Calculated properties

1. MgZn₃Sn₂Si₂O₁₂ in R3, no. 146: rigid-ion Morse (force field) elastic Debye temperature θD 527.5 K
2. Rb₄CaCd₃Cl₁₂ in Im3̄m, no. 229: SevenNet-l3i5+D3(BJ) (machine-learned potential) elastic Debye temperature θD 220.8 K
3. GeSi₅ in C2/m, no. 12: PBE elastic Debye temperature θD 551.6 K
4. Sn₂SeS₃ in R3̄m, no. 166: SevenNet-l3i5 (machine-learned potential) elastic Debye temperature θD 224.0 K
5. YScAl2O6 in R3: r²SCAN+rVV10 elastic Debye temperature θD 699.2 K
6. Sn₂SiGe₃ in Cmc2₁, no. 36: PBE (remark: doubtful) elastic Debye temperature θD 297.7 K
7. In₂Ga₃As₅ in C2, no. 5: PBEsol (remark: doubtful) elastic Debye temperature θD 271.4 K
8. ScAlN2 in P4/mmm: PBE elastic Debye temperature θD 968.3 K
9. Sn3SiO8 in C2: MACE-MPA-0 (machine-learned potential) elastic Debye temperature θD 399.4 K
10. In₃PAsSb in Cm, no. 8: PET-MAD-S 1.6 (machine-learned potential) elastic Debye temperature θD 228.4 K
11. Pb2TeS in P4/mmm: r2SCAN elastic Debye temperature θD 202.0 K
12. Pb4SeS3 in Pm-3m: PET-OMat-S (machine-learned potential) elastic Debye temperature θD 199.6 K
13. SnGe2N4 in Pm: PET-MAD-S 1.6 (machine-learned potential) elastic Debye temperature θD 450.9 K
14. Hf₃Zr in P6̄m2, no. 187: PBE elastic Debye temperature θD 250.1 K
15. L12 CuPt₃: EAM (force field) elastic Debye temperature θD 275.3 K
16. SnGe3Si2N8 in Pm: PET-MAD-S 1.6 (machine-learned potential) elastic Debye temperature θD 587.4 K